Formula	Symmetry	System	Functional	Be–F bond length at the defect [Å]
wurtzite GaN	P63mc	Be on Ga's site next to interstitial F, charge -1, Cs symmetry	RPBE at r²SCAN's lattice	1.557